compound, symmetry, system, method, remark, directional harmonic mean hole mass ⟨1/m_h*⟩⁻¹ [m_0]
GeSiN₂O, P2₁, (100) in-plane biaxial strain of -1.5%, PBE, doubtful, 1.905